According to LDA, the (100) surface of Hg2Zn3Se5 (space group Imm2) (6.2 Å film) (remark: doubtful: it includes the strain energy of another functional's geometry) has a surface energy of 0.43 J/m^2. At the r²SCAN level, AgCuScY (space group P4mm, tetragonal) shows a length of lattice vector a of 3.408 Å and a unit cell dimension c of 6.980 Å. According to HSEsol, AuBaSbTe3(010) (space group P2_1/m, monoclinic) (6.7 Å film) has a calculated band gap of 1.11 eV. According to GGA-PBEsol, Mn2NbZr (space group Fm-3m, cubic) has a DOS within ~0.2 eV of EF of 0.812 states/eV per atom, an average vF of 3.905 10⁵ m/s, a spin polarization near the Fermi level of -19.81 %, a Hill shear modulus of 69.59 GPa, an isotropic Young's modulus in the Voigt–Reuss–Hill (VRH) scheme of 186.8 GPa and a C11 of 369.8 GPa.